| crystal | symmetry | system | theory | result |
|---|---|---|---|---|
| SnGeSi6C8 | Cm, monoclinic | - | GFN1-xTB (tight binding) | mh* (harmonic average over directions) 0.833 mₑ; G_Hill 124.0 GPa; E_VRH 307.0 GPa; maximum zone-centre phonon frequency ω_max of the modelled cell 821.2 1/cm; mixing enthalpy with respect to R3m SnSi3C4 and R3m GeSi3C4 -9.244 meV atom⁻¹ |
| BaPbMoWO8 | I-4, tetragonal | - | r²SCAN | mh* (harmonic average over directions) 2.891 mₑ; mixing enthalpy with respect to I-4 Pb2MoWO8 and I-4 Ba2MoWO8 6.379 meV atom⁻¹ |
| Sn2Ge2SSe3 | Pm | sheet, 2 layers | rev-vdW-DF2 | mh* (harmonic average over directions) 0.281 mₑ |
| MgSn5O6 | Cm, monoclinic | - | DFT-LDA | mh* (harmonic average over directions) 0.838 mₑ |